DFT results

Task: estimate the GGA-PBEsol result for W diffusion along the Σ = 5 symmetrical [001] tilt boundary on the (310) plane in body-centred cubic Mo (remark: the same calculation in r2SCAN missed its lab check).
Answer: vacancy-mediated migration barrier of substitutional W on Mo sites along [001], as an W–vacancy pair 1.45 eV, vacancy-mediated migration barrier of substitutional W on Mo sites along [1-30], as an W–vacancy pair 1.65 eV, Em of the W interstitial/interstitialcy along [001] 0.85 eV and Em of the W interstitial/interstitialcy along [1-30] 1.38 eV